r2SCAN on HSE06 geometries predicts that chromium replacing titanium (CrTi) in rutile TiO2 (charge +1, spin 1/2, about C1 symmetry, nucleus: Cr with 6 O at 1.62 to 2.25 Å, part of the defect and with the most spin) (remark: transition-metal guests' couplings missed their lab check; the orbital term is left out, and may be large; in a test radical the isotropic part was over 25% off the all-electron value) has a ⁵³Cr dipolar hyperfine coupling A_dip (A∥ = A_iso + 2A_dip) of 25.0 MHz.